DFT results

compound & space group & case & method & result & experiment \\
\hline
ordered Hf₀.₂₅Zr₀.₇₅ & No. 194 & Zr-site Na (Na(Zr)), dopant: Na, 16.7% & PBEsol & lattice constant a 6.395 Å; lattice constant c 5.075 Å; mean distance from the doped site to its 12 nearest neighbours 3.190 Å; change in volume per atom 0.935 % & - \\
ZnBi2SnO6 & R3 & Ti substituting for Bi (site 2 of 2), 1 in 8 & PBEsol & lattice constant a 5.649 Å; lattice constant c 14.21 Å; mean distance from the doped site to its 6 nearest neighbours 2.092 Å; change in volume per atom -2.155 % & - \\
SrCa₂Cu₃O₆ & No. 10 & O-site N (N(O)) (site 1 of 2), 1 out of 12 & PBE & lattice constant a 5.507 Å; lattice constant b 3.322 Å; lattice constant c 8.677 Å; mean distance from the doped site to its 2 nearest neighbours 1.873 Å; change in volume per atom 0.591 % & - \\
LaYO₃ & No. 164 & Y-site Ba (Ba(Y)), dopant: Ba, 16.7% & PBEsol & lattice constant a 3.825 Å; lattice constant c 11.93 Å; mean distance from the doped site to its 4 nearest neighbours 2.567 Å; change in volume per atom 3.487 % & - \\
cubic CsMnF₃ & - & Mn-site Cu (Cu(Mn)), 1 out of 6 & r2SCAN & lattice constant a 4.297 Å; mean distance from the doped site to its 6 nearest neighbours 2.159 Å; change in volume per atom -1.476 % & - \\
Ba₃GeO₅ & No. 140 & - & LDA & lattice constant a 7.136 Å; lattice constant c 11.49 Å & - \\
ordered SnSi₁.₅Ge₀.₅C₂ & No. 8 & C-site B (B(C)) (site 4 of 4), 1 out of 12 & r2SCAN & lattice constant a 5.925 Å; lattice constant b 3.421 Å; lattice constant c 14.54 Å; mean distance from the doped site to its nearest neighbour 1.914 Å; change in volume per atom 0.775 % & - \\
Al2SeS & - & Br substituting for S in a sheet, 1 in 8 & PBEsol & lattice constant a 3.654 Å; lattice constant b 6.265 Å; height between the outermost atoms 5.077 Å; mean distance from the doped site to its 3 nearest neighbours 2.621 Å; change in area per atom 0.506 % & - \\
monoclinic NaNiO₂ & - & O-site N (N(O)), dopant: N, 12.5% & PBEsol & lattice constant a 5.084 Å; lattice constant b 2.928 Å; lattice constant c 5.464 Å; mean distance from the doped site to its 2 nearest neighbours 1.872 Å; change in volume per atom -1.149 % & - \\
In3As2Sb & I-4m2 & Se substituting for Sb, 1 in 5 & r2SCAN & lattice constant a 4.412 Å; lattice constant c 18.87 Å; mean distance from the doped site to its 4 nearest neighbours 2.767 Å; change in volume per atom -0.440 % & - \\
As₂Se₃ & - & Se-site Sb (Sb(Se)) (site 3 of 3) in a sheet, 1 out of 18 & PBE & lattice constant a 3.752 Å; lattice constant b 9.725 Å; height between the outermost atoms 5.902 Å; mean distance from the doped site to its 3 nearest neighbours 2.749 Å; change in area per atom -0.555 % & - \\
Ru & - & - & PBEsol & lattice constant a 2.692 Å; lattice constant c 4.245 Å & a = 2.706, c = 4.281 Å (single crystal, 293 K, X-ray diffraction) \\
Pb2CdS2Se & P3m1 & In substituting for Cd, 1 in 4 & PBE & lattice constant a 4.173 Å; lattice constant c 10.29 Å; mean distance from the doped site to its 6 nearest neighbours 2.873 Å; change in volume per atom 0.641 % & - \\
MoSSe & No. 187 & - & rev-vdW-DF2 & lattice constant a 3.233 Å; lattice constant c 12.67 Å & - \\
PbSn2Se3 & P-3m1 & - & PBEsol & lattice constant a 4.230 Å; lattice constant c 10.39 Å; density 7.028 g/cm³; mean distance to the nearest neighbour 2.982 Å; shortest distance between two atoms 2.970 Å & - \\
ordered Hf₀.₇₅Ti₀.₂₅N & No. 65 & Hf-site W (W(Hf)) (site 1 of 2), dopant: W, 8.33% & PBE & lattice constant a 6.292 Å; lattice constant b 8.926 Å; lattice constant c 3.167 Å; mean distance from the doped site to its 6 nearest neighbours 2.255 Å; change in volume per atom -0.932 % & - \\